Calculated properties

With r2SCAN+D3(BJ)+SOC, we obtain for ZrIrBi (F-43m) a hole mass (harmonic mean over directions) of 0.167 m_e. Calculations on Ga4Al4TeSe7 (P3m1) with PET-MAD-S 1.6+D3(BJ) (machine-learned potential) yield a volume of 25.3 Å³/atom. Calculations on Fe2Ge (P63/mmc) with HSE (remark: doubtful) yield a volume of 13.5 Å³/atom. With r²SCAN, we obtain for Mg3TaN3 (Cmcm) (-2% biaxial strain in the (100) plane) a volume of 12.8 Å³/atom. With GGA-PBEsol, we obtain for TaAuO3 (R-3c, No. 167) a lowest optical phonon at the zone centre (negative if imaginary) of -47.58 cm⁻¹. Calculations on GaCd2LiTe4 (I-42m, No. 121) with HSE yield a lowest optical phonon at the zone centre (negative if imaginary) of 45.49 cm⁻¹. With GGA-PBEsol, we obtain for BiAuOTe (Cmme, No. 67) a formation energy of -0.54 eV/atom. With r²SCAN, we obtain for Ti2ScN3 (Immm, No. 71) a volume of 10.0 Å³/atom. With HSE, we obtain for BaSrMgB2S6 (Cm) (+1% biaxial strain in the (100) plane) a theoretical band gap of 2.64 eV. With GGA-PBEsol, we obtain for Sc2S (I4/mmm) a density of states within about 0.2 eV of the Fermi level of 0.778 states/eV per atom. Calculations on Zn2Ni3Mo (P4/mmm, No. 123) with r²SCAN yield a resistivity from phonons at 300 K (in the basal plane) of 14.51 μΩ cm, a resistivity from phonons at 300 K (along c) of 13.71 μΩ cm, an electron-phonon coupling constant λ of 0.303 and an electrons' mean free path at 300 K of 8.388 nm. Calculations on BaMgZrSe4 (P4/nbm) (+2.4% biaxial strain in the (001) plane, other dimensions held) with DSH yield a theoretical smallest direct gap of 4.302 eV. With HISS, we obtain for Al2Ga3N4P (Cm, No. 8) a theoretical band gap of 1.94 eV. With GGA-PBEsol, we obtain for PbSi9 (Imm2, No. 44) a density of states within about 0.2 eV of the Fermi level of 0.070 states/eV per atom, a shear modulus (Hill average) of 49.20 GPa, a Young's modulus (Hill average) of 123.1 GPa, a Poisson's ratio (Hill average) of 0.251, a longitudinal speed of sound in a polycrystal of 6.459 km/s and a transverse speed of sound in a polycrystal of 3.723 km/s. With PBEsol+DMFT, we obtain for Ni2LaP2 (I4/mmm, No. 139) (pressurized to 7.5 GPa) a largest lasting moment of a d shell in the paramagnet of 0.033 μB, a largest instantaneous moment of a d shell of 0.976 μB and a mass enhancement of the quasiparticles of 1.164. Calculations on PdLaTe (P-6m2, No. 187) with r²SCAN yield a lowest optical phonon at the zone centre (negative if imaginary) of 22.00 cm⁻¹. With r²SCAN, we obtain for AlPS3Se (P1) (remark: doubtful) a hole mass (harmonic mean over directions) of 1.009 m_e. With GGA-PBEsol, we obtain for AlCdPSe (R3m, No. 160) a volume of 23.7 Å³/atom. With GGA-PBEsol, we obtain for PtRu2Sc3 (Cmmm, No. 65) (same cell size and shape as Sc3Ru2Ni) a density of states within about 0.2 eV of the Fermi level of 0.404 states/eV per atom, a Drude plasma energy (mean over directions) of 5.565 eV and a resistivity times mean free path, ρλ (mean over directions) of 11.48 10⁻¹⁶ Ω m². With r2SCAN+D3(BJ), we obtain for ZrTiN2O (C2/m) a formation energy of -2.30 eV/atom. Calculations on NbMoAl (Imma) with PET-OMat-S (machine-learned potential) yield a bulk modulus of 175 GPa. Calculations on ordered Cd0.5Zn0.5O (P63/mmc, No. 194) with MACE-MPA-0 (machine-learned potential) yield a formation energy of -1.13 eV/atom. With PET-OMAD-S (machine-learned potential), we obtain for AgSrI6 (P-1, No. 2) an elastic Debye temperature of 89.59 K. Calculations on Cd4S2SeTe (I-4m2, No. 119) (pressurized to 1.5 GPa) with GGA-PBEsol yield a density of states within about 0.2 eV of the Fermi level of 0.253 states/eV per atom. Calculations on ZnCd2Mg3Se6 (P-4m2, No. 115) with PET-OMat-S (machine-learned potential) yield a volume of 27.3 Å³/atom. Calculations on CuBaSi2P3 (P21/m, No. 11) with MACE-MPA-0 (machine-learned potential) (remark: without LO-TO splitting) yield a highest zone-center phonon frequency of 402 cm-1. With MACE-MPA-0 (machine-learned potential), we obtain for NbLuO4 (Cmc21, No. 36) a volume of 13.5 Å³/atom. With HISS, we obtain for BiTlS2 (R3m, No. 160) (same cell size and shape as TlBiSe2) (remark: without LO-TO splitting) a highest zone-center phonon frequency of 239 cm-1. Measurements on AlP (F-43m) find a cohesive energy of 198 kcal/mol (zincblende). With AFQMC, we obtain for zinc-blende AlP a cohesive energy of 4.305 eV/atom. Calculations on IrScSi3 (I4mm, No. 107) with r²SCAN yield a density of states within about 0.2 eV of the Fermi level of 0.275 states/eV per atom. With GGA-PBEsol, we obtain for InCa3O (Pm-3m, No. 221) (remark: without LO-TO splitting) a highest zone-center phonon frequency of 272 cm-1. Calculations on LiTi (P4/nmm, No. 129) with HISS (remark: doubtful) yield a density of states within about 0.2 eV of the Fermi level of 0.535 states/eV per atom and a mean Fermi velocity of 3.613 10⁵ m/s.